First-principles data

Nd6TcO12 (space group R-3) by r²SCAN => effective DOS N_v (T = 300 K) 1.1e+21 cm⁻³, separation of the two highest valence bands in the VBM spin channel 0.97 eV, depth of the opposite-spin valence-band top below the VBM 1.03 eV
RuCs3F6 (space group C2/m) by r²SCAN => magnetic polarization J 0.054 T
Ta5Y11O28 (space group Pm) by r²SCAN shifted to the HSE06 gap => calculated optical absorption onset relative to E_g 0.24 eV, optical absorption edge at 10 μm⁻¹ (direct transitions only) 2.81 eV, α at 589 nm (direct transitions only) 0.65 per μm, ideal solar cell efficiency η (thickness L = 0.5 μm, direct absorption) 17.6 %
Mn3Zr2 (space group Fdd2) by r²SCAN => partial DOS of Zr 4d states at E_F per eV and Zr atom 0.86, partial DOS of Mn 3d states at E_F per eV and Mn atom 0.47
UCr3Na4O14 (space group P-1) by r²SCAN shifted to the HSE06 gap => optical absorption edge at 1 μm⁻¹ (direct transitions only) 3.92 eV, calculated optical absorption onset relative to E_g 0.07 eV, optical absorption edge at 10 μm⁻¹ (direct transitions only) 4.18 eV, α at 589 nm (direct transitions only) 0.00 per μm, ideal solar cell efficiency η (thickness L = 0.5 μm, direct absorption) 0.1 %
GaIrFe4 (space group P4/mmm) by r²SCAN => DOS(E_F) 0.46 per eV per atom
La2TaIr4Si3 (space group P-4m2) by r²SCAN => average interband dielectric loss factor ε″ over the 800–2500 nm band 28
Rb4As3 (space group Cmcm) by r²SCAN+rVV10 => atomic volume 36.0 Å^3/atom
FeLi2O3 (space group C2) by r²SCAN+U shifted to the HSE06 gap => calculated optical absorption onset relative to E_g 0.06 eV, optical absorption edge at 10 μm⁻¹ (direct transitions only) 2.28 eV, α at 589 nm (direct transitions only) 0.00 per μm, ideal solar cell efficiency η (thickness L = 0.5 μm, direct absorption) 17.4 %
InMgBa (space group Pnma) by r²SCAN => absorption cross section per unit volume of a small sphere in water from 400 to 700 nm 19 μm²/μm³, absorption cross section per unit volume of a small sphere in water from 700 to 1350 nm 6.3 μm²/μm³
Sr2CrO4 (space group Pnma) by r²SCAN+U => valence band edge splitting ΔE_v between spin channels 2.14 eV, absolute difference between majority- and minority-spin CBM energies 0.61 eV
Tl3Ca2OsO6 (space group C2/m) by r²SCAN => electron effective mass 0.40 mₑ
RhSCl (space group P3m1) by r²SCAN+rVV10 => mean Rh Bader volume 13.8 Å^3, mean S Bader volume 20.9 Å^3, mean Cl Bader volume 22.7 Å^3
T′-samarium copper oxide (space group I4/mmm) by r²SCAN => Pugh's ratio B/G 2.23, longitudinal wave speed c_L 5.68 km s⁻¹, v_t 3.01 km s⁻¹, Debye-averaged speed of sound 3.36 km s⁻¹, Θ_D 425 K, glass limit of κ_lat 1.2 W m⁻¹ K⁻¹
GdLiOSe (space group P4/nmm) by r²SCAN => mean-field ordering temperature 12 K, paramagnetic Curie–Weiss temperature -26 K, total magnon bandwidth W_mag 0.85 meV, highest magnon speed 0.19 km s⁻¹
Ba12Sb5P2 (space group C2/m) by r²SCAN+rVV10 => DOS(E_F) 0.17 per eV per atom
SnRhTi (space group P-62m) by r²SCAN => real part of the dielectric function at 633 nm 11, imaginary part of the dielectric constant at a wavelength of 633 nm 29
ZrScF6 (space group Fm-3m) by r²SCAN => magnetic polarization J 0.083 T, spin polarization ratio at the Fermi level 100 %
WTaRbO6 (space group Ima2) by r²SCAN shifted to the HSE06 gap => refractive index in the long-wavelength limit 2.03, ε_∞ 4.11, refractive index at 589 nm 2.09, long-wavelength birefringence 0.063, birefringence at a wavelength of 589 nm 0.074, reciprocal dispersive power 23
AlIn3Zr4 (space group P4/mmm) by r²SCAN => Al 3p orbital occupancy per atom 2.2, E_F-referenced center of mass of the occupied Al 3p partial DOS -2.57 eV
C15H10ClFO2S (space group P-1) by r²SCAN+rVV10 => mean C Bader volume 10.0 Å^3, mean H Bader volume 6.2 Å^3, mean O Bader volume 16.2 Å^3, mean S Bader volume 15.5 Å^3, mean Cl Bader volume 29.2 Å^3, mean F Bader volume 16.9 Å^3
C15H13ClN4O2 (space group P-1) by HSE => calculated smallest direct band-gap energy E_g,dir 3.38 eV, calculated electronic band gap E_g with SOC included 3.38 eV
WV3Hf2 (space group R-3m) by r²SCAN => magnetic polarization J 0.035 T, spin polarization ratio at the Fermi level -4 %
Ag5Ru2La4 (space group P2/m) by r²SCAN => atomic volume 24.4 Å^3/atom
BaLiKF4 (space group Cmcm) by r²SCAN => formation energy from the elements -3.53 eV/atom
Sc6AuSe3S2 (space group C2/m) by r²SCAN => plasma frequency 2.35 eV, root-mean-square Fermi velocity 3.14 ×10⁵ m/s, ρ_0λ product 30.3 ×10⁻¹⁶ Ω m², min. plasma freq. 2.10 eV, highest plasma frequency ω_p in any direction 2.49 eV, figure of merit ρλ along the optimal transport axis 28.1 ×10⁻¹⁶ Ω m²
Co4VTi3 (space group P4/mmm) by r²SCAN => atomic volume 13.0 Å^3/atom
La2Fe2In (space group Immm) by r²SCAN => average net Bader charge per La atom 1.16 e, average net Bader charge per Fe atom -0.68 e, average net Bader charge per In atom -0.96 e
CuPtRhFe (space group F-43m) by HSE => calculated VBM–CBM gap 0.00 eV
Sn2Ga5In2 (space group C2/m) by r²SCAN => partial DOS of In 5s states at E_F per eV and In atom 0.12, partial DOS of In 5p states at E_F per eV and In atom 0.23, partial DOS of Ga 4s states at E_F per eV and Ga atom 0.083, partial DOS of Ga 4p states at E_F per eV and Ga atom 0.27, partial DOS of Sn 5s states at E_F per eV and Sn atom 0.080, partial DOS of Sn 5p states at E_F per eV and Sn atom 0.38
AlTeI (space group C2/m) by r²SCAN+rVV10 => Al 3p orbital occupancy per atom 1.8, Te 5s orbital occupancy per atom 1.7, centre of gravity of the occupied Te 5s states with respect to the top of the valence band -10.50 eV, Te 5p orbital occupancy per atom 4.3, centre of gravity of the occupied Te 5p states with respect to the top of the valence band -2.17 eV, I 5p orbital occupancy per atom 5.3
Cr2BaNaF9 (space group P21/c) by r²SCAN+U => magnetic moment per atom 0.00 μB per atom